Calculated properties

| formula | symmetry | system | method | remark | result |
|---|---|---|---|---|---|
| In₂N₂Sr | P6₃/mmc | holes in the valence band | r2SCAN+SOC | The undoped crystal's own electrons and holes change the coefficient by 10 μV/K or more up to 10¹⁹ per cm³ at 900 K, and the second set's often at heavier doping and lower temperature too. Those values hang on the gap, and on giving electrons and holes the same relaxation time. r2SCAN usually makes a gap too narrow. HSE06 gives these bands a gap of 1.12 eV | absolute Seebeck coefficient S(T = 300 K) at doping level N = 1e+21 cm⁻³ 32 uV/K |
| Ba₃O₉Pt₂Zr | P6₃/mmc | holes in the valence band | r2SCAN+SOC | - | absolute Seebeck coefficient S(T = 300 K) at doping level N = 1e+21 cm⁻³ 146 uV/K |
| half-Heusler TiRhSb | F-43m | electrons | HSE06+SOC | - | absolute Seebeck coefficient S(T = 300 K) at doping level N = 1e+18 cm⁻³ -692 uV/K; absolute Seebeck coefficient S(T = 300 K) at doping level N = 1e+19 cm⁻³ -494 uV/K; absolute Seebeck coefficient S(T = 300 K) at doping level N = 1e+20 cm⁻³ -303 uV/K; absolute Seebeck coefficient S(T = 300 K) at doping level N = 1e+21 cm⁻³ -141 uV/K |
| Ba3SbBO3 | P63/mmc | electrons | HSE06+SOC | - | absolute Seebeck coefficient S(T = 300 K) at doping level N = 1e+21 cm⁻³ -103 uV/K |